- Mo in Im-3m, random distribution of Hf on the Mo sublattice, 3.0 per 100 lattice sites: r²SCAN on PBEsol geometries density of states at the Fermi level 0.48 states/(eV atom)
- the transition state of the gas-phase protolysis TiI4 + PH3 → Ti(PH2)I3 + HI, singlet path: ωB97X-D3(BJ) interatomic distance R(Ti-I) of the cleaving bond 2.85 Å, bond order (Mayer) of the Ti–I bond undergoing cleavage 0.58, interatomic distance R(H-P) of the cleaving bond 1.93 Å, bond order (Mayer) of the H–P bond undergoing cleavage 0.25, incipient Ti–P bond distance 2.49 Å, Mayer bond order (MBO) of the Ti–P bond being formed 0.93
- a-InGaZnO (In:Ga:Zn = 2:1:1), O atom (neighbours Ga at 1.92 Å (which has 4 O), Zn at 2.13 Å (4 O), Zn at 2.13 Å (4 O), In at 2.28 Å (4 O); 4.52 Å from the defect) at an O vacancy (charge +1; the missing O was bonded to 2 In, 1 Ga and 1 Zn; nearest metals Ga at 2.2 Å, Zn at 2.2 Å, In at 2.4 Å, In at 2.7 Å and In at 3.2 Å): HSE06 on r²SCAN geometries (remark: not checked against measurements; a learned potential made the glass; this form is never the stable one in HSE06) ¹⁷O a_iso -63.2 MHz, ¹⁷O hyperfine tensor eigenvalue closest to zero -54.3 MHz, principal ¹⁷O hyperfine coupling constant of intermediate magnitude -54.5 MHz, principal ¹⁷O HFCC (largest in magnitude) -80.7 MHz
- the reaction SiCH2CHCH2* → CH2CHCH2* + Si* on Co/Si-terminated CoSi2(110): RPBE//rev-vdW-DF2 energy barrier for the surface reaction from the adsorbed initial state 1.08 eV
- zinc-blende CdTe in F-43m, As on Te's site next to a vacancy of Cd, in its lowest form at each charge: DD-r²SCAN (remark: not checked against measurements) minimum principal component of the elastic dipole tensor, charge state -2, Fermi level at the valence band maximum (positive for expansion) -9.4 eV, elastic dipole P_mid (intermediate eigenvalue, positive for outward expansion of the crystal), charge -2, EF = VBM -7.9 eV, P_max(q = -2, EF = E_VBM), largest eigenvalue of the elastic dipole tensor (positive = expansion) -7.9 eV
- clean β-Mo2N(001) surface, etch step *NH2 + *NH → *N + NH3(g) (NH3 forming from NH2 and a neighbouring NH; once the site has reacted with 3 HCl), 1.44 nm² cell: r²SCAN+rVV10 (remark: not checked against measurements; its electronic state is in doubt; r2SCAN+rVV10's magnetism here may be an artefact; the surface is metastable, as it has a lower form) energy change on desorption of the gaseous product 1.59 eV
- a-HfO2/a-In2O3 stack, added F atom (bonded to 1 In at 2.21 Å and 2 Hf at 2.28 to 2.35 Å; 2.3 Å into the amorphous HfO2 from the interface) at an O vacancy with added F (charge +1; 2.3 Å into the amorphous HfO2 from the interface) in a stack: HSE06 ΔSCF (remark: atoms' shifts narrowly missed their lab check; one small model of the interface) F 1s BE vs. amorphous In2O3 VBM (calibrated to one measured line) 682.65 eV
- AlN, defect pair of a substitutional Ti impurity at the Al site and a substitutional Sc impurity at the Al site (Ti_Al–Sc_Al), charge +1: DFT-r2SCAN net Bader charge of one nitrogen atom located 3.4 Å from the centre of the defect -2.25 e, net Bader charge of one aluminum atom located 3.5 Å from the centre of the defect 2.40 e, net Bader charge of one aluminum atom located 3.8 Å from the centre of the defect 2.40 e, net Bader charge of one aluminum atom located 4.1 Å from the centre of the defect 2.40 e, net Bader charge of one nitrogen atom located 4.3 Å from the centre of the defect -2.39 e, Al Bader charge (mean of 2 atoms, 4.4 Å from defect centre) 2.40 e
- anatase TiO2:Gd,F (1 Gd replacing Ti, 1 F replacing O, 16-formula-unit cell), lowest arrangement found, stress-free, space group Pm: r²SCAN+rVV10 (remark: not checked against measurements) smallest lattice constant 3.778 Å, second-longest lattice constant 3.803 Å, max(a, b, c) 9.798 Å, V/Z 35.20 Å³, largest displacement magnitude u_max from ideal positions 0.67 Å
- NbN in P-6m2, solute Pd atoms, rich limits set by the pure elements or spontaneous vacancies, ignoring other compounds: DFT-r2SCAN (remark: this method missed its lab check) equilibrium activation energy for diffusion by the Nb vacancy mechanism, relative to its most stable site (Nb-rich limit) 5.65 eV, activation energy for Nb-vacancy-mediated diffusion at equilibrium under N-rich conditions, referenced to the most stable site 3.00 eV
- initially bare 4H-SiC(11-20), after adsorbing 11.2 HCl per nm², removal of one surface atom as CCl4(g), 1.07 nm² cell: rev-vdW-DF2//r²SCAN+rVV10 (remark: not checked against measurements; a rebuilt layer, which a real surface needn't reach; an upper bound) lowest-energy removal cost among the sites examined, any ligands taken off the surface 8.00 eV
- amorphous InGaO_x (In/Ga = 1/1), O atom (bonded to 1 In and 2 Ga; 3.00 Å from the defect) at an O vacancy with one H 4.3 Å away (charge -1; as H on metal; the missing O was bonded to 1 In and 2 Ga; the metals nearest to the vacant site are Ga at 1.6 Å, Ga at 1.7 Å, In at 1.8 Å, Ga at 2.7 Å and Ga at 4.2 Å): DFT-r2SCAN (remark: not checked against measurements; a learned potential made the glass; metals trap two of the electrons, and in HSE06 such forms are almost never as stable as charge +1; without the cell's charged background, about 0.2 eV higher per unit of positive charge; with the core hole its sign may differ) initial-state oxygen 1s core-electron binding energy minus its mean value in the film without defects -0.01 eV, initial-state chemical shift of the O 1s XPS binding energy from the same atom's defect-free value -0.24 eV
- uncovered (0001) face of ruthenium, C atom (bonded to H and 2 C) of intact adsorbed Pt(MeCp)Me3, coverage 0.99 per nm²: RPBE ΔSCF on r²SCAN+rVV10 geometries (remark: its lab check passed, but had no case like this; partly dissociated, with a bond stretched by over 18%; at best metastable, as a reacted form is lower) C 1s binding energy (referenced to the Fermi level, calibrated to one measured line) 283.55 eV
- HI adsorbed on Al/Sc-terminated Al3Sc(111) precovered with 6.0 I per nm², 1.16 nm² cell: r²SCAN+rVV10//rev-vdW-DF2 (remark: the same calculation in rev-vdW-DF2 missed its lab check on clean surfaces; it binds differently on the clean surface) adsorption energy relative to that on the clean surface (positive = destabilized) 0.26 eV
- H-covered Ge(001)-2×1, reaction GeH4(g) + H* → GeH3* + H2(g) (exchange with a surface group; the molecule's Ge atom gives one of its own H atoms to the leaving group, and takes the surface's) at a surface Sn atom next to Ge, 2.56 nm² cell: RPBE//r²SCAN+rVV10 (remark: not checked against measurements) adsorption energy before reaction (negative if bound) 0.18 eV, reaction energy at the most stable site found, from separated reactants to separated products -0.40 eV
- N on O's site with added H near the interface of amorphous Al2O3 on bixbyite In2O3(001), 2.5 Å into the bixbyite In2O3 from interface 1: DFT-HSE06 (remark: one site in one model; the passivant doesn't stay bonded at the defect; its depth differs with its charge) net spin moment of the cell at charge +5 1 μ_B, largest Hirshfeld-projected spin on any one atom, an N atom, charge state +5 0.50 μ_B
- Al on Si's site with added H near the interface of nitrided SiO2 on 4H-SiC(11-20), 2.1 Å into the 4H-SiC from interface 1: HISS (remark: one site in one model; its depth differs with its charge; not checked against measurements) reaction energy ΔE for passivation with H2 molecules as the atom reservoir (ΔE < 0 if exothermic, EF at midgap in 4H-SiC) -0.84 eV
- interstitial Y atom in amorphous SiOC with 9% C and no H, charge 0, mean over cells' lowest sites: r²SCAN+rVV10 on r²SCAN geometries (remark: not checked against measurements; the glass is a bond-switching model) incorporation energy with respect to bulk Y -0.77 eV, solution energy with a gas-phase Y atom as reference -5.11 eV
- amorphous In-Ga-Zn oxide (In:Ga:Zn = 4:1:1), O atom (neighbours Zn at 2.02 Å (which has 4 O), In at 2.08 Å (5 O), In at 2.09 Å (6 O); 2.38 Å from the defect) at interstitial H (charge -1; as H on metal; nearest metals In at 1.8 Å, Zn at 2.0 Å, In at 2.6 Å, Ga at 3.0 Å and Ga at 3.2 Å): LAK ΔSCF on r²SCAN geometries (remark: not checked against measurements; a learned potential made the glass; usually not the lowest form at this charge; without the cell's charged background, about 0.2 eV higher per unit of positive charge) O 1s binding energy relative to the average for oxygen in the defect-free film -0.76 eV
- Mo interstitial in a-Ta3N5, charge 0, mean over cells: PBEsol on r²SCAN geometries (remark: not checked against measurements; a learned potential made the glass; charge or spin leaves the guest in some cells; a saddle is unconfirmed) Em for migration 10 Å away from the lowest-energy site 3.62 eV
- oxygen vacancy near the a-Al2O3/a-SiO2 interface, 4.7 Å into the amorphous SiO2 from interface 1, at a site bonded to 2 Si: DFT-HSE06 (remark: one site in one model; the carrier is trapped on other atoms nearby; its rebonding leaves an atom further out short of a bond; this method missed its lab check) Fermi contact coupling of 29Si at the atom carrying the most spin, charge state +1 -1181.0 MHz
- an O vacancy with added H near the interface of amorphous HfO2 on amorphous Al2O3, 0.9 Å into the amorphous HfO2 from interface 1: HISS (remark: one site in one model; shallow levels aren't counted; the passivant doesn't stay bonded at the defect; includes a wider rearrangement of the stack; its depth differs with its charge) energetically favored charge state with the Fermi level at the top of the valence band of amorphous HfO2 3 e, equilibrium defect charge in the n-type limit, EF = EC of amorphous HfO2 -1 e
- the aqueous cleavage of the Si-N bond of SiCl(OH)2-NHSiH3 (a cluster model of nitride with leftover Cl) by OH⁻ with N(CH3)4⁺, 3 further explicit waters, etchant at 1 mol/L, its parts already together, an alternative to the lowest path found, associative path: PBE0-D3(BJ)/SMD//B3LYP-D4 (remark: this method missed its lab check; ωB97M-V's Si-N barriers are far below those from measured etch rates) effective activation Gibbs energy at 25 °C (maximum rise above the lowest preceding minimum, reactants included) 70.4 kJ mol⁻¹
- additional C atom in a-Ta50Si20N30, in one cell, at the highest saddle of the easiest endless path, with nearby atoms Si 1.89, Si 1.90, Ta 2.12, Ta 2.17, Ta 2.34 Å away: DFT-r2SCAN (remark: a learned potential made the glass) QTAIM charge on C -2.23 e, approximate partial volume of C 8.9 Å³, maximum atomic displacement in the host (occurring for Si) 0.71 Å